Computed values

Formula	Symmetry	System	Method	Remark	Result
CsNa<sub>2</sub>H<sub>3</sub>	Immm, #71	Pb<sub>Na</sub>, 1 out of 18	DD-RSH-CAM	-	calculated HOMO-LUMO energy gap ΔE<sub>HL</sub> 2.667 eV; M<sub>tot</sub> per cell 1 μ_B; maximum spin magnetic moment on a single atom 0.063 μ_B
ordered Sn<sub>0.125</sub>Ge<sub>0.6875</sub>Si<sub>0.1875</sub>	Pm, #6	neutral V<sub>Si</sub> (next to 1 Ge, 1 Si and 2 Sn), 32 atoms per supercell	GFN1-xTB (tight binding)	-	calculated HOMO-LUMO energy gap ΔE<sub>HL</sub> 0.000 eV
PbSnSSe	R-3m	-	OFR2	-	calculated HOMO-LUMO energy gap ΔE<sub>HL</sub> 0.000 eV
Al6C3N2	R-3m	Se substituting for N, 1 in 8	r²SCAN+D4	-	calculated HOMO-LUMO energy gap ΔE<sub>HL</sub> 0.000 eV
pyrite-type PbO<sub>2</sub>	-	Mg<sub>Pb</sub>, dopant: Mg, 25%	DFT-LDA	-	calculated HOMO-LUMO energy gap ΔE<sub>HL</sub> 0.000 eV
ZrFe<sub>2</sub>Si	Fm-3m, #225	neutral V<sub>Zr</sub>, 32 atoms per supercell	OFR2	-	calculated HOMO-LUMO energy gap ΔE<sub>HL</sub> 0.000 eV
VCoSi	R-3m, #166	Mn<sub>Co</sub> (next to 2 Si and 6 V), dopant: Mn, 12.5%	r²SCAN+rVV10	doubtful: the moment doesn't fit the electron count, so bands are partly filled on this k-mesh	calculated HOMO-LUMO energy gap ΔE<sub>HL</sub> 0.000 eV
SnPt<sub>3</sub>Se<sub>8</sub>	C2/m, #12	-	r²SCAN+rVV10	-	calculated HOMO-LUMO energy gap ΔE<sub>HL</sub> 0.122 eV
Ti<sub>4</sub>AlN<sub>3</sub> MAX phase	-	-	HSE06 hybrid DFT	-	calculated HOMO-LUMO energy gap ΔE<sub>HL</sub> 0.000 eV
ordered In<sub>0.75</sub>Ga<sub>0.25</sub>Sb	I-42m, #121	neutral V<sub>Ga</sub>, 40 atoms per supercell	r2SCAN meta-GGA	-	calculated HOMO-LUMO energy gap ΔE<sub>HL</sub> 0.000 eV
ordered HfGe<sub>0.5</sub>Si<sub>0.5</sub>O<sub>4</sub>	Cmm2, #35	Er<sub>Hf</sub> (site 1 of 2), 1 out of 8	HSEsol	-	calculated HOMO-LUMO energy gap ΔE<sub>HL</sub> 0.000 eV; M<sub>tot</sub> per cell 4 μ_B; maximum spin magnetic moment on a single atom 3.095 μ_B
Cs<sub>2</sub>GeSe<sub>3</sub>	C2/m, #12	I<sub>Se</sub> (site 1 of 3), 1 out of 18	DD-RSH-CAM	-	calculated HOMO-LUMO energy gap ΔE<sub>HL</sub> 1.696 eV; M<sub>tot</sub> per cell 1 μ_B; maximum spin magnetic moment on a single atom 0.151 μ_B
CuFeCl<sub>3</sub>Br	P1, #1	neutral Fe<sub>Cu</sub>, 24 atoms per supercell	HSEsol	-	calculated HOMO-LUMO energy gap ΔE<sub>HL</sub> 0.768 eV; M<sub>tot</sub> per cell 3 μ_B; maximum spin magnetic moment on a single atom 3.943 μ_B
Sn<sub>2</sub>Si<sub>5</sub>Ge<sub>7</sub>	I-4m2, #119	In<sub>Sn</sub>, 1 out of 4	r2SCAN meta-GGA	-	calculated HOMO-LUMO energy gap ΔE<sub>HL</sub> 0.000 eV
Mg4SeTe3	R3m	Br substituting for Se, 1 in 4	PBE0-1/3	-	calculated HOMO-LUMO energy gap ΔE<sub>HL</sub> 0.000 eV
Sr<sub>2</sub>ZnSb<sub>2</sub>	Ibam, #72	Ge<sub>Sb</sub>, 1 out of 12	r2SCAN meta-GGA	-	calculated HOMO-LUMO energy gap ΔE<sub>HL</sub> 0.000 eV
NbAs<sub>2</sub>	C2/m, #12	Zr<sub>Nb</sub>, 1 out of 16	optB88-vdW	-	calculated HOMO-LUMO energy gap ΔE<sub>HL</sub> 0.000 eV
Cu<sub>2</sub>Te<sub>2</sub>O<sub>5</sub>Cl<sub>2</sub>	P-4, #81	F<sub>Cl</sub>, 1 out of 8	DFT (PBEsol)	not the ground state	calculated HOMO-LUMO energy gap ΔE<sub>HL</sub> 0.177 eV
Rb<sub>2</sub>Li<sub>2</sub>ThO<sub>4</sub>	C2/m, #12	N<sub>O</sub> (4-fold site), 1 out of 16	DD-RSH-CAM	-	calculated HOMO-LUMO energy gap ΔE<sub>HL</sub> 4.743 eV; M<sub>tot</sub> per cell 1 μ_B; maximum spin magnetic moment on a single atom 0.752 μ_B
In<sub>7</sub>PAs<sub>4</sub>Sb<sub>2</sub>	R3m, #160	-	DFT (PBEsol)	doubtful: it relaxed to a cell whose proportions differ from the given one's by over 8%	calculated HOMO-LUMO energy gap ΔE<sub>HL</sub> 0.000 eV
ordered W<sub>0.75</sub>Mo<sub>0.25</sub>SSe<sub>0.5</sub>Te<sub>0.5</sub>	P3m1, #156	-	r2SCAN meta-GGA	-	calculated HOMO-LUMO energy gap ΔE<sub>HL</sub> 0.021 eV
In<sub>2</sub>GaAs<sub>2</sub>Sb	Pmm2, #25	Al<sub>Ga</sub> (next to 4 As), 1 out of 4	r2SCAN meta-GGA	-	calculated HOMO-LUMO energy gap ΔE<sub>HL</sub> 0.000 eV
ordered Mg<sub>0.2</sub>Cd<sub>0.4</sub>Hg<sub>0.4</sub>Te	Cm, #8	Sb<sub>Cd</sub> (site 2 of 2), 1 out of 6	HSE06 hybrid DFT	-	calculated HOMO-LUMO energy gap ΔE<sub>HL</sub> 0.000 eV
ordered W<sub>0.25</sub>Mo<sub>0.75</sub>Se<sub>0.75</sub>Te<sub>1.25</sub>	P1, #1	neutral V<sub>Te</sub> (site 5 of 5), 24 atoms per supercell	rVV10	doubtful: it relaxed to a cell whose proportions differ from the given one's by over 8%	calculated HOMO-LUMO energy gap ΔE<sub>HL</sub> 0.000 eV
RbLiMoO<sub>4</sub>	Cc, #9	Pd<sub>Li</sub>, 1 out of 4	HSE06 hybrid DFT	-	calculated HOMO-LUMO energy gap ΔE<sub>HL</sub> 2.845 eV; M<sub>tot</sub> per cell 1 μ_B; maximum spin magnetic moment on a single atom 0.686 μ_B
ordered Hg<sub>0.75</sub>Zn<sub>0.25</sub>Te	R3m, #160	In<sub>Zn</sub>, 1 out of 4	HSE06 hybrid DFT	-	calculated HOMO-LUMO energy gap ΔE<sub>HL</sub> 0.000 eV
ordered Sn<sub>0.4</sub>Ge<sub>0.2</sub>Si<sub>0.4</sub>	C2/m, #12	P<sub>Ge</sub>, 1 out of 6	SOGGA11	-	calculated HOMO-LUMO energy gap ΔE<sub>HL</sub> 0.000 eV
Cu<sub>2</sub>HgSiSe<sub>2</sub>Te<sub>2</sub>	C2, #5	Cl<sub>Se</sub>, 1 out of 8	GAM	-	calculated HOMO-LUMO energy gap ΔE<sub>HL</sub> 0.000 eV
SrO<sub>6</sub>Cl<sub>2</sub>	Fdd2, #43	S<sub>Cl</sub>, 1 out of 8	DD-r²SCANH	-	calculated HOMO-LUMO energy gap ΔE<sub>HL</sub> 5.842 eV; M<sub>tot</sub> per cell 1 μ_B; maximum spin magnetic moment on a single atom 0.252 μ_B
Mg<sub>2</sub>InSbN<sub>4</sub>	Pmn2<sub>1</sub>, #31	Au<sub>Mg</sub>, 1 out of 8	sX-LDA	-	calculated HOMO-LUMO energy gap ΔE<sub>HL</sub> 0.852 eV; M<sub>tot</sub> per cell 1 μ_B; maximum spin magnetic moment on a single atom 0.445 μ_B
SnSb<sub>2</sub>Te<sub>4</sub>	R-3m, #166	Mo<sub>Sb</sub>, 1 out of 8	DFT-LDA	-	calculated HOMO-LUMO energy gap ΔE<sub>HL</sub> 0.080 eV
ordered InTe<sub>0.5</sub>S<sub>0.5</sub>	-	P<sub>S</sub> in a sheet, 1 out of 9	HSE12	-	calculated HOMO-LUMO energy gap ΔE<sub>HL</sub> 1.084 eV; M<sub>tot</sub> per cell 1 μ_B; maximum spin magnetic moment on a single atom 0.467 μ_B